Computed values

zircon-type O₄SiZr, (F_O–V_O) defect complex, spin-1/2 center with charge 0, near-Cs symmetry
functional: DD-PBE0 on HSE06 geometries
remark: this charge is never the stable one
spin population summed over all F atoms: 0.06 electrons
spin population summed over all O atoms: 0.22 electrons
spin population summed over all Si atoms: 0.37 electrons
spin population summed over all Zr atoms: 0.35 electrons

amorphous In-Ga-Zn oxide (In:Ga:Zn = 1:3:2), O atom (neighbours Ga at 1.84 Å (which has 4 O), Ga at 1.87 Å (4 O), In at 2.15 Å (5 O)), defect-free, quenched sample 6, 1 eV broadening, energy scale calibrated to ZnO's measured peak
functional: r2SCAN with a full core hole
remark: not checked against measurements; a learned potential made the glass
O K-edge absorption cross section at the 1st of 2 peaks: 1.18 Mb
O K-edge XAS peak cross-section (peak 2 of 2): 1.07 Mb

HfO₄Zr (space group Pc, #7), (Ta_Hf–V_O) defect complex, alloy with ordered site occupancies, energetically preferred defect structure taken separately for each charge
functional: DD-r2SCAN
remark: not checked against measurements
relaxation volume in charge state 0: -3.5 Å^3

α-cristobalite SiO2(101) with 4.9 single silanols per nm², reaction O-H* + BCl3 + H2O → O-BCl2* + HCl + H2O (first ligand exchange), 1.63 nm² cell
functional: transition-state theory on HSE06-D3(BJ)//r2SCAN+rVV10
remark: r2SCAN+rVV10 missed its lab check on barriers; the products lie above the transition state
log10 of the rate constant of crossing the barrier from an intermediate in s⁻¹, 100 °C: 7.1
log10 of the rate constant of crossing the barrier from an intermediate in s⁻¹, 200 °C: 8.6
log10 of the rate constant of crossing the barrier from an intermediate in s⁻¹, 300 °C: 9.6
log10 of the rate constant of crossing the barrier from an intermediate in s⁻¹, 400 °C: 10.2